Computed values

ZnY4N3 (P6_3/mmc), neutral H_{i} defect, 48-atom supercell, referenced to the pure elements | vdW-DF3-opt2 (remark: doubtful: it includes the strain energy of another functional's geometry) | energy of formation: -0.36 eV
AgCuGeSe3 (Cc), (010) surface, 12.1 Å film | r²SCAN+D3(BJ) (remark: doubtful: it includes the strain energy of another functional's geometry) | surface energy: 0.50 J/m²